Task: estimate the HISS result for the Si dangling bond with one back bond each to Ge, O and Si near the SiO2/Si0.5Ge0.5(001) interface (Si0.5Ge0.5 strained to Si) (0.7 Å into the Si0.5Ge0.5 from interface 2, total charge +1, reaction: among the atoms of Si-H + H in a bond of the channel, a step that breaks Si-H and Si-H and forms Si-Si and H-H) (remark: one path at one site in one model; a more direct path may be much lower; the H2 is bound to the site; the same calculation in HSE06 missed its lab check).
Answer: saddle-point energy referenced to the lone neutral dangling bond, a free H2 molecule and a hole at the Si0.5Ge0.5 VBM 1.15 eV